DFT results

Q: What does PBEsol give for the (100) surface of Hf4NiGa (P4/mcc) (no spin)?
A: The surface energy is 2.07 J/m2.

Q: What does r2SCAN+rVV10 give for ordered Y₂Se₂.₅S₀.₅ (112̄) (C2/m, No. 12)?
A: The surface energy is 0.57 J/m2.

Task: estimate the r2SCAN result for the (113) surface of Ti₃Mo₃B₄ (titanium molybdenum boride) (Amm2, No. 38).
Answer: surface energy 3.20 J/m2

Task: estimate the r2SCAN result for the (100) surface of RbInTe₂ (rubidium indium telluride) (I4/mcm, No. 140).
Answer: surface energy 0.19 J/m2